Simulation summary

RPBE ΔSCF on r²SCAN+rVV10 geometries predicts that a Co atom (in C5H5Co; bonded to 5 C, and to 3 Co of the surface) of the adsorbed product of the step Co(C5H5)(CO)* → Co(C5H5)* + CO* (earlier: CoCp(CO)2 dissociates at its bond to CO) on bare Co(0001) surface (adsorbate coverage of 1.19 per nm²) (remark: not checked against measurements; the product may have lower forms; about the mean of a spin-split line; less sure for a transition metal in a compound) has a core-level Co 2p3/2 binding-energy shift (relative to Co bonded to 7 C in gaseous CoCp(CO)2, after adding the adsorbate-free surface's work function) of -3.30 eV.